Task: estimate the PBE0-D3(BJ)/SMD//B3LYP-D4 result for the aqueous cleavage of the Si-O bond of Si(NH2)2(OH)-OSiH3 (a cluster model of silicon oxynitride) by HO2⁻ (keeping its O-O bond) (3 further explicit waters, etchant at 1 mol/L, an alternative to the lowest path found, associative path) (remark: this method missed its lab check).
Answer: Gibbs energy barrier at 25 °C (largest rise from the reactants or any minimum reached first) 56.0 kJ/mol

Task: estimate the r²SCAN result for interstitial O in amorphous In-Ga oxide (In:Ga = 1:2) (charge -2, as an oxide ion, with O bonded to Ga at 1.92 Å, In at 2.04 Å, In at 2.06 Å) (remark: a learned potential made the glass).
Answer: highest harmonic wavenumber of the defect's atoms, with the host held 645 cm-1 and Bader charge of that O -1.30 e

Task: estimate the PBEsol result for Ti occupying Al sites at the coincidence-lattice interface of NiAl(110) against Si-terminated SiC(111) of the 3C polytype (one solute atom per 1.16 nm², matched at 10:14 surface cells, rotated by 10.9°, SiC strained by 1.4% and -0.6%) (remark: the same calculation in r2SCAN missed its lab check; an idealized interface, with no sites tried inside the SiC).
Answer: Rice-Wang change in the work of separation per solute atom (negative if embrittling) (solute on the NiAl fracture surface) 0.22 eV

Q: What does HSE06 ΔSCF give for a Si atom (bonded to 1 H at 1.70 Å and 4 Si at 2.34 to 2.52 Å; bonded to the added H; 7.0 Å into the Si from the interface) at interstitial H (charge -1; 8.4 Å into the Si from the interface) in a stack of (110)Si/SiO₂ structure (remark: atoms' shifts narrowly missed their lab check; one small model of the interface; the frozen core made Si's shifts 12% too large in test molecules)?
A: The core-level Si 2p binding-energy shift (relative to the mean line inside the Si without the defect) is -0.46 eV.

Task: estimate the HSE06 result for V_Ga near the interface of pseudomorphic Al₀.₅Ga₀.₅N on GaN(0001) (6.2 Å into the GaN from interface 1, the Ga face, (0001), of GaN against Al0.5Ga0.5N, at a site bonded to 4 N) (remark: one site in one model).
Answer: net spin moment (charge state 0) 3 μB, shortest distance across the vacancy, N-N (charge state 0) 3.44 Å and largest Hirshfeld spin of one atom, on N (charge state 0) 0.72 μB

Q: What does PBEsol on r2SCAN geometries give for Zr diffusion via vacancies in ZrC (Fm3̄m, cubic) (self-diffusion) (remark: not checked against measurements; a lower resting form isn't counted; activation energies built on it missed their lab check)?
A: The migration barrier (in all three dimensions) is 4.62 eV.

Task: estimate the r2SCAN with a full core hole result for an O atom (neighbours In at 2.09 Å (which has 5 O), In at 2.10 Å (6 O), In at 2.13 Å (5 O)) in amorphous oxide of In and Zn in the atomic ratio 5:1 (defect-free, quenched sample 6, 1 eV broadening, energy scale calibrated to ZnO's measured peak) (remark: such values missed their lab check; a learned potential made the glass).
Answer: onset of the O K-edge absorption (where the cross-section reaches 0.25 Mb) 531.30 eV, centroid of the O K-edge absorption (over 528 to 548 eV) 538.20 eV, peak energy of the O K-edge absorption (1st of 3 peaks) 533.0 eV, peak energy of the O K-edge absorption (2nd of 3 peaks) 537.1 eV and peak energy of the O K-edge absorption (3rd of 3 peaks) 540.1 eV

Q: What does harmonic transition-state theory on optB88-vdW//rev-vdW-DF2 give for the reaction Ni(Cp)* + H* → Ni* + CpH* on Al-terminated NiAl(100) (remark: the same calculation in rev-vdW-DF2 missed its lab check on barriers; the saddle is only one stage's, and another may be higher; DFT didn't follow the whole path)?
A: The log10 of the forward rate constant in s⁻¹ (200 °C, per site at unit coverages) is -3.1, the log10 of the forward rate constant in s⁻¹ (300 °C, per site at unit coverages) is -0.8, the log10 of the forward rate constant in s⁻¹ (400 °C, per site at unit coverages) is 0.9 and the log10 of the backward rate constant in s⁻¹ (300 °C, per site at unit coverages) is 1.2.

Q: What does r2SCAN+rVV10 give for CO₂ adsorption on fluorinated bixbyite Y₂O₃(111), bridging F coverage 3.1 nm⁻² (coverage 0.52 per nm², intact)?
A: The shortest bond from adsorbate C to surface Y is 2.82 Å, the shortest bond from adsorbate O to surface Y is 2.41 Å, the shortest bond from adsorbate C to surface O is 1.39 Å and the largest change in C-O bond length on adsorption is 0.101 Å.

Q: What does HSE06 on r2SCAN geometries give for heavily doped BAs (F-43m) with 1.56% substitution of B by Be ([Be] = 5.7×10²⁰ cm⁻³) (periodic array of neutral dopants, at the undoped r2SCAN lattice, no spin-orbit coupling) (remark: this method missed its lab check)?
A: The optical effective mass (undoped host with as many holes in rigid bands) is 0.334 m_e and the unscreened plasma energy (undoped host with as many holes in rigid bands) is 1.53 eV.

Task: estimate the rev-vdW-DF2 result for atomic F adsorbed on Al-terminated γ-TiAl(110) precovered with 21.2 F per nm² (1.37 nm² cell) (remark: the surface itself rearranges; an adsorbed state may be short-lived; the layer has a lower arrangement that the search missed; may include a further rebuilding of the surface; the layer is metastable).
Answer: net Bader charge on the adsorbate -0.88 e, work function change on adsorption -0.46 eV and highest harmonic wavenumber of the adsorbate 451 cm-1

Q: What does r²SCAN give for an Ag substitutional on N in TaN (P6̄2m, hexagonal)?
A: The Bader charge of Ag is -1.00 e, the magnetic moment of Ag is 0 μB, the relaxation volume is 16.1 Å³, the shortest Ag-Ta distance is 2.29 Å and the shortest Ag-N distance is 2.81 Å.

Task: estimate the transition-state theory on r2SCAN+rVV10 result for the reaction O-Hf(C5H5)2Me* + H2O → O-Hf(C5H5)2(OH)* + CH4 (co-reactant's ligand exchange; following O-H* + HfCp2Me2 → O-Hf(C5H5)2Me* + CH4; the grafted Hf is bonded to one O of the surface) on α-cristobalite SiO₂(101) terminated by 4.9 non-geminal single silanol groups per nm² (1.63 nm² cell) (remark: this method missed its lab check on barriers; the saddle may be that of another motion).
Answer: log10 of the rate constant of crossing the barrier in s⁻¹ (from the adsorbed state, 300 °C) 4.2 and log10 of the rate constant of crossing the barrier in s⁻¹ (from the adsorbed state, 400 °C) 5.5

Q: What does r²SCAN give for an In atom (bonded to 5 O; 2.96 Å from the defect) at interstitial H (charge -1; as H on metal; nearest metals Zn at 1.6 Å, In at 2.4 Å, Ga at 2.9 Å, In at 3.0 Å and In at 3.0 Å) in amorphous 4:1:1 indium-gallium-zinc oxide (remark: such values missed their lab check, which had only other elements; a learned potential made the glass; usually not the lowest form at this charge)?
A: The quadrupole coupling C_Q of ¹¹⁵In is 177 MHz and the field-gradient asymmetry η is 0.65.

Q: What does rev-vdW-DF2 give for the splitting of surface-bound (CH₃)₃CNH₂ into surface-bound CH₃C(CH₂)(CH₃)NH₂ and H on the rhodium (111) surface already carrying 1.9 ethylcyclopentadienyl ligands per square nanometer (1.57 nm² cell) (remark: this method missed its lab check on clean surfaces' barriers; the clean surface's cell may differ in width)?
A: The energy of the transition state less that on the clean surface, both relative to the gas is 0.48 eV.

Task: estimate the r2SCAN+rVV10 result for the ligand transfer F* + Al(CH3)3 → CH3* + AlF(CH3)2, which hands CH3 to a top Hf atom (originally bonded to 5 F and 3 O; already with 2 CH3 in place of as many F) on fluorinated (1̄11) surface of monoclinic HfO₂ with 18.3 F atoms per nm² (1.31 nm² cell) (remark: the starting surface has a lower form; the surface is metastable, as it has a lower form).
Answer: zero-point correction to the adsorption energy before reaction 0.05 eV

Task: estimate the rev-vdW-DF2//r2SCAN+rVV10 result for the etch step NF3(g) → 2 F (each on 1 Al) + NF (on 2 Al and 2 O), with the surface's Al-O formed, and Al-O parted (NF3 breaking its N-F bond) on Al₂O₃ (amorphous, clean surface) (1.11 nm² cell) (remark: not checked against measurements; one patch of a glass that a learned potential made).
Answer: adsorption energy before reaction (negative if bound) -0.37 eV and reaction energy (from the separated reactants to the product) -3.96 eV

Task: estimate the r2SCAN+rVV10 result for a top Ti atom (originally bonded to 5 O) carrying 2 Me2amd (the surface has 2 H on its O atoms; Me2amd = N,N'-dimethylacetamidinate) on clean rutile TiO₂(110) surface (1.15 nm² cell) (remark: a state may be metastable; crowded by its periodic images; sensitive to the slab's thickness).
Answer: Bader charge of the Ti atom 2.30 e, total Bader charge of the ligands -0.91 e, outward displacement of the Ti atom 0.94 Å, length of the Ti atom's shortest bond to the surface 1.93 Å and number of the Ti atom's remaining bonds to the surface 4

Task: estimate the r²SCAN result for an O atom (bonded to 4 In at 2.09 to 2.30 Å) in amorphous 3:2:1 indium-gallium-zinc oxide (defect-free, quenched sample 8) (remark: such values missed their lab check; a learned potential made the glass).
Answer: quadrupole coupling C_Q of ¹⁷O 2.83 MHz and field-gradient asymmetry η 0.51

Q: What does HSE06 at r2SCAN's lattice give for a P substitutional on Ge adjacent to a B substitutional on Ge in zinc-blende Si₀.₅Ge₀.₅ (an ordered alloy, charge 0, Cs symmetry)?
A: The mean distance from B to 4 Si neighbours (for the defect's B, 64-site cell, one k-point) is 2.101 Å and the mean distance from P to 4 Si neighbours (for the defect's P, 64-site cell, one k-point) is 2.381 Å.

Q: What does r2SCAN+rVV10 give for the reaction Ta-N + H2 → Ta-H + H-N of one molecule with one Ta-N bond in non-crystalline Ta₃N₅ (at one 2.01 Å bond picked as typical, with the attacked Ta bonded to 6 N, and the leaving N to 4 Ta at angles of 87°, 94° and 152° to the bond, in the product) (remark: a learned potential made the glass; other bonds change too; the attacked bond doesn't fully break)?
A: The distance from the attacked Ta to the leaving N is 2.06 Å, the distance from the attacked Ta to the molecule's attacking H is 2.02 Å, the distance from the molecule's attacking H to the transferred H is 2.04 Å and the distance from the leaving N to the transferred H is 1.05 Å.

Q: What does transition-state theory on HSE06-D3(BJ)//r2SCAN+rVV10 give for the etch step (*N)2(*NH)Si(OH) + H2O(g) + NH3(g) → (*N)(*NH)Si(OH)2 + *NH + NH3(g) (H2O breaking the Si-N back bond (to *N), with NH3 as the proton's relay) on (0001) surface of β-Si₃N₄ terminated by NH₂ (6.0 nm⁻²) and NH (6.0 nm⁻²) (1.50 nm² cell) (remark: r2SCAN+rVV10 missed its lab check on barriers)?
A: The log10 of the rate constant of crossing the barrier in s⁻¹ (from the adsorbed state, 25 °C) is -28.6, the log10 of the rate constant of crossing the barrier in s⁻¹ (from the adsorbed state, 250 °C) is -11.4 and the log10 of the rate constant of crossing the barrier in s⁻¹ (from the adsorbed state, 600 °C) is -2.2.

Q: What does r2SCAN with a full core hole give for an O atom (neighbours Ga at 1.89 Å (which has 4 O), Ga at 1.92 Å (4 O), Ga at 1.94 Å (4 O)) in amorphous oxide of In and Ga in the atomic ratio 1:5 (defect-free, quenched sample 4, 1 eV broadening, energy scale calibrated to ZnO's measured peak) (remark: such values missed their lab check; a learned potential made the glass)?
A: The onset of the O K-edge absorption (where the cross-section reaches 0.25 Mb) is 533.24 eV, the centroid of the O K-edge absorption (over 528 to 548 eV) is 538.74 eV, the peak energy of the O K-edge absorption (1st of 3 peaks) is 534.6 eV, the peak energy of the O K-edge absorption (2nd of 3 peaks) is 538.8 eV and the peak energy of the O K-edge absorption (3rd of 3 peaks) is 546.9 eV.

Q: What does harmonic transition-state theory on r2SCAN+rVV10//rev-vdW-DF2 give for the reaction SiI2N(C(CH3)(NCH(CH3)2))(CH(CH3)2)* → iPr-amd* + SiI2* on Ni/Si-terminated NiSi(010) (axes b < a < c) (iPr-amd: N,N'-diisopropylacetamidinate) (remark: the same calculation in rev-vdW-DF2 missed its lab check on barriers)?
A: The log10 of the forward rate constant in s⁻¹ (200 °C) is 5.0, the log10 of the forward rate constant in s⁻¹ (300 °C) is 6.4, the log10 of the forward rate constant in s⁻¹ (400 °C) is 7.4 and the log10 of the backward rate constant in s⁻¹ (300 °C, per site at unit coverages) is -6.2.